## Pd$_{13}$Se$_{2}$ in P$\bar{1}$, No. 2
r2SCAN results
modulus of rigidity (G): 25 GPa
modulus of elasticity: 70 GPa

## HgGeSe in P2$_{1}$/m, No. 11
r2SCAN+rVV10 results
modulus of rigidity (G): 11 GPa
modulus of elasticity: 30 GPa